DFT results

[PET-MAD-S 1.6 (machine-learned potential)] BaCa₂PBi (space group P4mm) (remark: without LO-TO splitting): highest Γ-point phonon frequency = 310 1/cm